the reaction HCOOH* → CHOH* + O* on Mo(110) precovered with 5.3 Cl per nm², 1.12 nm² cell by optB88-vdW//rev-vdW-DF2 (remark: the same calculation in rev-vdW-DF2 missed its lab check on clean surfaces' barriers; the barrier may be too high, as the path starts above the reactants' lowest state; the layer rearranges into a higher form than its reference, and a lower one may exist) → reverse reaction barrier with respect to separately adsorbed products 1.27 eV, difference in gas-referenced transition-state energy between the covered and clean surfaces (covered − clean) 0.62 eV
[Zr(OH)6]2− in water, singlet with an octahedral ligand arrangement by B3LYP-D4/C-PCM with no outer waters → d_min(Zr–OH) 2.110 angstrom, longest Zr–OH bond length 2.132 angstrom
bare α-Al2O3(0001), C atom (in C2H7OSi; bonded to 3 H and Si; one of 2 alike) of reacted SiMe3(OH) (split into C2H7OSi (on Al and O) and CH3 (on Al)), coverage 0.73 per nm² by r2SCAN ΔSCF on r2SCAN+rVV10 geometries (remark: its lab check passed, but had no case like this; other products may be lower) → E_B(C 1s) (adsorbate-free surface E_vac = 0, calibrated to one experimental line) 289.49 eV
gaseous Si2H6, name: disilane by B2GP-PLYP-D3(BJ)//ωB97X-D3(BJ) → vertical ionization energy 10.55 eV, adiabatic ionisation energy 9.45 eV
amorphous SiO2 with 4.1 Si-CH3 groups/nm², reacted OH (bonded to the surface, from which CH3 came loose), θ = 0.69 nm⁻² by r2SCAN on r2SCAN+rVV10 geometries (remark: one small patch, and a learned potential made the glass; other products may be lower) → ΔE_vac (adsorbate-covered minus adsorbate-free surface) -0.08 eV
gas-phase reaction BH2(OEt) → BH(OEt) + H by a collision-limit estimate on CCSD(T)//PBE0-D3(BJ) (remark: not checked against measurements) → log10 of the upper limit to the high-pressure-limit rate constant (s⁻¹) at 200 °C -31.2, log10 of the upper limit to the high-pressure-limit rate constant (s⁻¹) at 300 °C -22.8, log10 of the upper limit to the high-pressure-limit rate constant (s⁻¹) at 400 °C -16.8
IGZO in R3m, No. 160, zinc-site arsenic (As_Zn), ordered cell, defect charge +1 by HSE06 (remark: its small supercell probably lowers the symmetry) → distance between As and its 5th closest O neighbour 2.59 angstrom, bond-stretching force constant k between As and its 5th closest O atom 0.1 eV/Å²
gaseous ZrF4(CO), name: carbonyltetrafluorozirconium by B2GP-PLYP-D3(BJ)//ωB97X-D3(BJ) (remark: not checked against measurements) → vertical ionization energy 14.07 eV, EA (adiabatic) 1.08 eV, negative-ion vertical detachment energy 2.29 eV
ferroelectric o-phase (Pca21) Hf0.5Zr0.5O2 (001) layer between two grounded Ti-terminated TiN (111) contacts, 8 cation planes thick, ordered alloy, rock-salt TiN strained to fit the film, abrupt single-domain model, polarization counted from cubic fluorite, polarized from bottom to top, with one O vacancy between cation planes 6 and 7 from the bottom, on a site that is fourfold in the bulk, one per 79 Å², neutral cell, planes counted from the interface that the polarization points away from by r2SCAN+rVV10 (remark: not checked against measurements; the film became distorted at an interface) → defect-induced band shift in cation layer 7 with respect to the Fermi level 0.10 eV, defect-induced band shift in cation layer 8 with respect to the Fermi level 0.00 eV
amorphous indium gallium zinc oxide with an atomic ratio of In:Ga:Zn = 1:1:4, mean spectrum of 8 random O atoms, sample 2, generated by quenching, no defect introduced, smeared by 1 eV, energy axis anchored to the peak position measured for ZnO by r2SCAN with a full core hole (remark: not checked against measurements; a learned potential made the glass) → oxygen K-shell absorption cross-section σ at the spectrum's only peak 1.06 Mb
amorphous indium gallium zinc oxide with an atomic ratio of In:Ga:Zn = 1:1:2, O atom (bonded to 2 Ga and 1 Zn; 3.94 Å from the defect) at interstitial H (charge -1; as a hydroxyl; nearest metals Zn at 2.6 Å, Zn at 2.6 Å, Ga at 2.6 Å, Ga at 2.6 Å and In at 2.9 Å) by r2SCAN (remark: such values missed their lab check; a learned potential made the glass; metals trap two of the electrons, and in HSE06 such forms are almost never as stable as charge +1; includes a lasting rearrangement of the glass) → electric quadrupole coupling constant C_Q of the O-17 nucleus 3.82 MHz, electric field gradient asymmetry parameter 0.75
gas-phase reaction GeMe3(OEt) → GeMe2(OEt) + Me by r2SCAN-D4//PBE0-D3(BJ) → enthalpy of bond dissociation at 298 K 307.0 kJ/mol